Calculated properties

- α-Al2O3 in R-3c, Ge on Al's site next to Ge on Al's site, charge +1, spin 1/2, about C3 symmetry, nucleus: Al with 6 O at 1.83 to 2.01 Å, 3.7 Å from the atom with the most spin, mean of 3 alike: r2SCAN on HSE06 geometries (remark: this charge is never the stable one) ²⁷Al C$_{Q}$ 2.56 MHz, Voronoi spin population of the atom 0.002 electrons
- wurtzite AlN in P63mc, Pd on Al's site, charge +1, spin 1, about C3v symmetry, nucleus: Al with 4 N at 1.87 to 1.91 Å, 3.02 Å from the atom with the most spin, mean of 3 alike: PBEsol on HSE06 geometries ²⁷Al C$_{Q}$ 4.56 MHz, Voronoi spin population of the atom 0.003 electrons